compound, symmetry, method, density of states at the Fermi level [per eV per atom]
TaMo, P21/m, DFT-r2SCAN, 0.53
Fe4CoB2P, "I4/mcm, No. 140", DFT-r2SCAN, 0.79